DFT results

Crystal & Symmetry & System & Method & Substitution energy [eV] \\
\hline
KHS & R3m & Na substituting for K, 1-in-12 replacement & DFT (PBEsol) & 0.41 \\
Ag3Cu2 & I4/mmm & Ni substituting for Cu, 1-in-10 replacement & DFT (PBEsol) & 0.23 \\